cubic trimolybdenum silicide (Mo3Si) in Pm-3n, cubic, Br at a vacancy trap on the Mo sublattice
functional: r²SCAN+rVV10 on rescaled r²SCAN geometries
remark: not checked against measurements; the small cell strains the interstitial, raising its energy
log10 of the vacancy-to-host-atom ratio at which half of the bromine is trapped at 100 °C: -101.5
log10 of the vacancy-to-host-atom ratio at which half of the bromine is trapped at 400 °C: -56.6
log10 of the vacancy-to-host-atom ratio at which half of the bromine is trapped at 800 °C: -35.8

IrSi in Pnma, Br trapped at a vacancy of Ir
functional: PBEsol on rescaled r²SCAN geometries
remark: not checked against measurements; the lowest interstitial has a host atom off its site, which may take a high barrier to reach; the small cell strains the interstitial, raising its energy
log10 of the vacancy-to-host-atom ratio at which half of the bromine is trapped at 100 °C: -47.0
log10 of the vacancy-to-host-atom ratio at which half of the bromine is trapped at 400 °C: -25.9
log10 of the vacancy-to-host-atom ratio at which half of the bromine is trapped at 800 °C: -16.1

hexagonal tantalum nitride (TaN) in P-62m, hexagonal, Br at a vacancy trap on the Ta sublattice, minimum-energy site among the crystallographically distinct Ta positions
functional: DFT-r2SCAN
remark: not checked against measurements; the small cell strains the interstitial, raising its energy; includes the vacancy's move to another kind of site
log10 of the vacancy-to-host-atom ratio at which half of the bromine is trapped at 100 °C: -67.4
log10 of the vacancy-to-host-atom ratio at which half of the bromine is trapped at 400 °C: -37.6
log10 of the vacancy-to-host-atom ratio at which half of the bromine is trapped at 800 °C: -23.8